formula	symmetry	system	method	remark	E<sub>surf</sub> [J/m²]
Hf<sub>3</sub>C<sub>2</sub>N	P-3m1	(10-10) facet, 11.2 Å thick layer	PET-OMAD-S (machine-learned potential)	-	3.95
NiPdHf	I4mm	(100) facet, 8.2 Å thick layer	DFT (PBEsol)	-	2.30
AlAg	C2/m	(100) facet, 12.2 Å thick layer	r2SCAN meta-GGA	-	1.19
Si<sub>2</sub>C	I-4m2	(100) facet, 6.5 Å thick layer	DFT-LDA	doubtful: it includes the strain energy of another functional's geometry	1.81
Mo3CoNi2Si3	Imm2	(100) surface, 7.4 Å film	BEEF-vdW	doubtful: it includes the strain energy of another functional's geometry	1.83
CaAlF6	Fm-3m	(001) surface, 12.1 Å film	r²SCAN+D4	doubtful: it includes the strain energy of another functional's geometry	0.38
Cu<sub>9</sub>Ag	P4/m	(101) facet, 12.2 Å thick layer	DFT (PBEsol)	-	1.85
AlNiRu	Cmcm	(001) facet, 7.5 Å thick layer	DFT (PBEsol)	-	2.31
MgRb<sub>2</sub>HF<sub>3</sub>	Immm	(100) facet, 4.0 Å thick layer	MS0	doubtful: it includes the strain energy of another functional's geometry	0.33
Al<sub>7</sub>Ag<sub>4</sub>	C2/m	(001) facet, 13.1 Å thick layer	PET-OMAD-S (machine-learned potential)	-	1.03
RhMg<sub>2</sub>	P-62m	(10-10) facet, 19.4 Å thick layer	rev-vdW-DF2	doubtful: it includes the strain energy of another functional's geometry	1.30
GaB<sub>2</sub>P<sub>3</sub>	Imm2	(100) facet, 8.4 Å thick layer	HSE06 hybrid DFT	-	1.19